HSE12 run on ScTiPtGa (space group P4mm) finished: electronic density of states near the Fermi level (within about 0.2 eV) = 0.261 states/eV per atom, average Fermi velocity = 3.184 10⁵ m/s
GGA-PBEsol run on La4 O9 Sr3 (space group R32) (remark: without LO-TO splitting) finished: maximum zone-center phonon frequency (no LO-TO splitting) = 589 cm^-1
r²SCAN+D4 run on F1 Lu1 O1 (space group P21/c) finished: formation energy = -4.20 eV/atom
PET-OMAD-S (machine-learned potential) run on B3 Ga2 P5 (space group Imm2) finished: Debye temperature from elastic constants = 642.6 K
PET-MAD-S 1.6 (machine-learned potential) run on Ca1 O2 (space group Pna21) finished: average volume per atom = 12.4 Å³/atom
PET-MAD-S 1.6 (machine-learned potential) run on Ca2 Pt3 Si1 (space group R-3m) finished: bulk modulus K = 121 GPa
MACE-MPA-0 (machine-learned potential) run on Be3 Fe1 (space group P4/mmm) (remark: not the ground state) finished: average volume per atom = 8.1 Å³/atom
r²SCAN run on Cu1 Ni1 (space group Pmmn) finished: unit-cell edge length a = 2.494 Å, unit-cell edge length b = 3.496 Å, c-axis lattice parameter = 5.015 Å, mass per unit volume = 9.284 g/cc, mean nearest-neighbor separation = 2.455 Å, average bond length from Cu to its 12 closest atoms = 2.499 Å
Stillinger-Weber (force field) run on Zn6S3Se2Te (space group P3m1), +0.75% biaxial strain in the (0001) plane finished: average volume per atom = 22.7 Å³/atom
r²SCAN+D3(BJ) run on Ge1 O3 Zn1 (space group P-1), on the lattice of ZnTiO3 finished: lowest ω_opt(Γ) (< 0 if imaginary) = 89.32 cm^-1, ⟨ε_∞⟩ = 3.241, orientationally averaged refractive index in the long-wavelength limit = 1.800
r²SCAN run on Ag1 Au1 Na2 Se2 (space group P-6m2), on the lattice of Na2AgAuTe2 finished: electronic density of states near the Fermi level (within about 0.2 eV) = 0.045 states/eV per atom
r²SCAN+rVV10 run on Mg1 Pb4 S2 Se1 Te2 (space group C2/m) finished: average volume per atom = 28.1 Å³/atom
r²SCAN run on Au1 Ba1 Si3 (space group I4mm) finished: mass per unit volume = 6.740 g/cc, mean nearest-neighbor separation = 2.707 Å, unit-cell edge length a = 4.515 Å, c-axis lattice parameter = 10.12 Å, mean distance between the gold site and the 5 closest atoms = 2.562 Å
PET-OMAD-S+D3(BJ) (machine-learned potential) run on Ag1 Cl6 Ta1 (space group R-3) (remark: without LO-TO splitting) finished: maximum zone-center phonon frequency (no LO-TO splitting) = 374 cm^-1
HSE run on Ga1 In1 O4 Zn1 (space group R3m), -1% biaxial strain in the (0001) plane finished: computed bandgap energy = 2.97 eV; vs lab value: unstrained Ga1 In1 O4 Zn1 (phase not stated): band gap 3.4 eV
vdW-DF-cx run on F6 Y1 Zr1 (space group Fm-3m) finished: lowest ω_opt(Γ) (< 0 if imaginary) = -27.01 cm^-1
GGA-PBEsol run on Ba1 O1 Sn1 Sr2 (space group P4/mmm) (remark: without LO-TO splitting) finished: maximum zone-center phonon frequency (no LO-TO splitting) = 246 cm^-1
r²SCAN run on Na6 O1 Se2 (space group P-3m1) finished: computed lowest direct bandgap = 2.098 eV
HSE06+BSE run on Ag1 S1 Se1 Y1 (space group R3m) finished: refractive index at λ = 589 nm from the Bethe–Salpeter equation = 3.030
r²SCAN+rVV10 run on Cu1 Ga1 O6 Sn2 (space group R3) (remark: doubtful: the average over energy may be far from the value at the Fermi level itself, and can even change the other way) finished: electronic density of states near the Fermi level (within about 0.2 eV) = 0.730 states/eV per atom
LAK run on Cu1 Ga1 Y2 (space group Fm-3m) (remark: doubtful: it includes the strain energy of another functional's geometry) finished: formation energy = -0.46 eV/atom
HSE run on Zn2SSe (space group I-42d) finished: computed bandgap energy = 2.75 eV
HISS+SOC run on MgInNO (space group Pmc21) finished: conduction-band effective mass = 0.24 mₑ
mBEEF run on As1 Ca2 Na1 O1 (space group P4/mmm) finished: conduction-band effective mass = 0.29 mₑ